Calculated properties

SiGe5N8 [Pm] (+2.25% shear strain between [010] and [001]) was studied in DFT (PBE), where its mean distance to the nearest neighbour equals 1.826 Å, its shortest distance from Si to its first shell of neighbours equals 1.753 Å and its longest distance from Si to its first shell of neighbours equals 1.803 Å. α-AgF₂ [#61] (ε_[100] = -1%, uniaxial) was studied in LAK, where its density of states within about 0.4 eV of the Fermi level equals 0.519 states/eV per atom. Within HSE06@PBE, AlB₅N₃P₃ [#38] is found to have a theoretical band gap of 1.1 eV. MoWSTe₃ [#156] was studied in rVV10, where its volume equals 24 Å³/atom. Cu₂YPS₂ [#139] was studied in MACE-MPA-0 (machine-learned potential), where its formation energy equals -0.5 eV/atom. YNaF₄ [#166] (ε_[0001] = +1.5%, uniaxial) was studied in DFT (PBE), where its energy relative to the unstrained cell equals 0.365 meV/atom and its uniaxial stress, positive in tension equals 0.814 GPa. Within r2SCAN meta-GGA, Co₂IrTi [#123] (under biaxial strain of +0.5% in the (110) plane) is found to have a volume of 12 Å³/atom. Within r2SCAN meta-GGA, InScYN₃ [#107] (under biaxial strain of +2% in the (100) plane) is found to have a hole mass (harmonic mean over directions) of 0.397 m_e, an energy relative to the unstrained cell of 11.96 meV/atom and a mean in-plane stress, positive in tension of 7.117 GPa. Within DFT (PBEsol), Ni₂PdPtGe₄ [#6] (under biaxial strain of +0.75% in the (001) plane) is found to have a volume of 15 Å³/atom. ordered Hf₀.₂₅Ti₀.₇₅O₂ [#21] was studied in GLLB-SC, where its mean electron effective mass equals 0.93 m_e. Sb₃AsSe₃ [#160] (in the Tl₃AsSe₃ lattice) was studied in PET-MAD-S 1.6 (machine-learned potential) (remark: without LO-TO splitting), where its highest zone-center phonon frequency equals 240 cm-1. Within rev-vdW-DF2, Hg3SO6 [P3121] (-1.2% biaxial strain in the (0001) plane) is found to have a hole mass (harmonic mean over directions) of 1.583 m_e, an energy relative to the unstrained cell of 2.463 meV/atom and a mean in-plane stress, positive in tension of -2.020 GPa.